Computed values

Compound & Symmetry & Case & Theory & Remark & Result \\
\hline
gaseous VCl3(SH) & - & name: trichloro(sulfanyl)vanadium & ωB97M-V//ωB97X-D3(BJ) & - & V 3d share of the extra electron's orbital in the relaxed anion 68 %; Cl 3p share of the extra electron's orbital in the relaxed anion 16 %; S 3p share of the extra electron's orbital in the relaxed anion 12 %; root-mean-square radius of the extra electron's orbital in the relaxed anion 1.5 Å \\
a-InGaZnO$_4$ (low density, 5.24 g/cc) & - & pristine, quenched model 3 & LAK ΔSCF on r2SCAN geometries & such values missed their lab check; a learned potential made the glass & change in the mean binding-energy difference O 1s less In 3d (relative to crystalline In2O3) 0.26 eV; change in the mean binding-energy difference O 1s less Ga 2p (relative to crystalline β-Ga2O3) -0.17 eV; change in the mean binding-energy difference O 1s less Zn 2p (relative to crystalline ZnO) -0.18 eV \\
C$_2$H$_4$ on an a-Si$_3$N$_4$ slab with 4.3 NH$_2$ and 4.3 NH per nm² & - & coverage 0.86 per nm², reacted: 1 of its C on 1 Si, 1 of its C on 1 N, inserted into a surface bond, and in the surface 1 Si-N bond opened & HSE06-D3//r2SCAN+rVV10 & not checked against measurements; one small patch, and a learned potential made the glass; the surface is metastable, as it has a lower form; other products may be lower & reactive adsorption energy from the gas (negative if exothermic) -0.71 eV \\
hydroxylated β-Ga2O3(010), with 5.8 terminal OH and 5.8 bridging OH per nm² & - & reaction O-H* + ZrCl4 → O-ZrCl3* + HCl (first ligand exchange), 1.37 nm² cell & RPBE//r2SCAN+rVV10 & r2SCAN+rVV10 missed its lab check on barriers; other bonds change too & activation barrier (from the adsorbed state) 1.11 eV; transition-state energy (relative to the separated reactants) 0.33 eV; reverse barrier (from the adsorbed products) 0.32 eV; overall barrier (largest rise from any state to a later one, desorption included) 1.11 eV \\
4H-silicon carbide & P6$_3$mc & complex of an interstitial hydrogen atom and antisite silicon on the carbon sublattice ($\mathrm{H_{i}}$–$\mathrm{Si_{C}}$), 4H polytype, charge 0, spin 1/2, on the hexagonal site of C, about Cs symmetry, nucleus: Si with 3 C at 1.87 Å and 1 Si at 2.15 Å, 2.5 Å from the atom with the most spin, mean of 2 alike & PBEsol on HSE06 geometries & this charge is never the stable one; the isotropic part lacks core polarization & isotropic ²⁹Si hyperfine coupling a -27.1 MHz; axial ²⁹Si hyperfine coupling b (A∥ = a + 2b) -2.59 MHz \\
Ru (0001), bare & - & reaction C6H9* + H2 → hexyne + H* at a full inhibitor layer of 3-hexyne (bound by hexyne → C6H9* + ½ H2; 3.2 per nm²), lateral cell area 1.57 nm², under 10 Pa of gas & transition-state theory on optB88-vdW//r2SCAN+rVV10 & r2SCAN+rVV10 missed its lab check on layers' densities and losses; a barrierless path may exist; a higher saddle may lie on the way & log10 of the rate constant of the reaction from the adsorbed state in s⁻¹ (250 °C) 10.8; log10 of the reverse rate constant in s⁻¹ (250 °C) 8.1; log10 of the reaction probability per collision (250 °C) -11.1 \\
an O vacancy in amorphous In-Ga-Zn oxide (In:Ga:Zn = 1:1:4) & - & 24 sampled sites that can trap electrons, Fermi level at the conduction band minimum & r2SCAN & a learned potential made the glass; not checked against measurements & share of sites whose stable charge is +2 75 %; share of sites whose stable charge is 0 25 % \\
substitutional Pt impurity at a lattice site 4.6 Å beneath the (110) surface of Nb & - & - & rev-vdW-DF2 & - & height of Pt above the clean surface's top atoms -4.59 Å; displacement of Pt from the lattice site 0.02 Å; distance from Pt to the nearest Nb 2.84 Å; Bader charge of Pt -1.66 e; largest displacement of a host atom 0.05 Å \\